| formula | space group | system | theory | valence band maximum below the vacuum level [eV] |
|---|---|---|---|---|
| LiI | - | (110) film, about 11 Å thick, with Cl for the outermost I | DFT-PBE | 4.75 |
| ClRe3Se4 | #2 | sheet, number of layers: 1 | optB88-vdW | 6.43 |
| AsNa3Se4 (100) | #114 | 7.4 Å thick film | DFT-PBE | 5.75 |
| WMoSe4 | Pmma | sheet, 1 layer | PBE+D3(BJ) | 5.18 |